DFT results

1. Sn2NiCu5 (Pmm2, no. 25), uniaxial ε_[001] = +2.4%, ε⊥ = 0: GGA-PBEsol (remark: doubtful) strain energy per atom 3.600 meV/atom
2. NiPdCo6 (Pm, no. 6), (001) biaxial strain, ε∥ = -4.5%, ε⊥ = 0: PET-OMat-S (machine-learned potential) strain energy per atom 59.53 meV/atom, average in-plane stress (σxx + σyy)/2 (tensile > 0) -20.90 GPa
3. GeO2 (C2221, no. 20), (001) in-plane biaxial strain of +1%: PET-MAD-S 1.6 (machine-learned potential) strain energy per atom 0.650 meV/atom, average in-plane stress (σxx + σyy)/2 (tensile > 0) 0.655 GPa
4. ordered Ge0.5Si2.5N4 (Pm, no. 6), (010) in-plane biaxial strain of -2%: PET-OMAD-S (machine-learned potential) strain energy per atom 13.61 meV/atom, average in-plane stress (σxx + σyy)/2 (tensile > 0) -10.26 GPa
5. 2H-Si0.5Ge0.5, (11-20) in-plane biaxial strain of -1.2%: Tersoff (force field) strain energy per atom 3.669 meV/atom, average in-plane stress (σxx + σyy)/2 (tensile > 0) -2.333 GPa
6. Bi2Te3 (R-3m, no. 166), (0001) in-plane biaxial strain of +1%: PBE+D3 strain energy per atom 1.419 meV/atom, average in-plane stress (σxx + σyy)/2 (tensile > 0) 0.645 GPa
7. GeSi2C2Sn (P3m1), -0.8% uniaxial strain along [11-20]: SevenNet-0 (machine-learned potential) strain energy per atom 0.386 meV/atom, uniaxial stress (tension positive) -1.019 GPa
8. ZnMgPI (P3m1, no. 156), (0001) in-plane biaxial strain of +1.6%: r²SCAN strain energy per atom 4.166 meV/atom, average in-plane stress (σxx + σyy)/2 (tensile > 0) 1.478 GPa
9. BaSrHf2O6 (Fm-3m), +1% biaxial strain in the (111) plane: PET-MAD-S 1.6 (machine-learned potential) strain energy per atom 2.768 meV/atom, average in-plane stress (σxx + σyy)/2 (tensile > 0) 3.070 GPa
10. BaGeF6 (R-3m), +2.4% biaxial strain in the (0001) plane: TPSS strain energy per atom -0.630 meV/atom, average in-plane stress (σxx + σyy)/2 (tensile > 0) 2.034 GPa
11. PbSn4Se5 (I4/mmm), +2.4% biaxial strain in the (001) plane: GGA-PBEsol (remark: doubtful) strain energy per atom 13.28 meV/atom
12. V2CaO6 (C2/m, no. 12), uniaxial ε_[001] = +1%, ε⊥ = 0: SevenNet-l3i5 (machine-learned potential) strain energy per atom 0.412 meV/atom, uniaxial stress (tension positive) 0.844 GPa